linear response in LDA run on Al6Sc2Ti (I41/amd, no. 141) finished: largest Stoner product = 0.69